Computed values

Task: estimate the HSE06 result for Ca2 Ga4 Ge4 La1 Y1 (C2/m).
Answer: energy of formation -0.63 eV/atom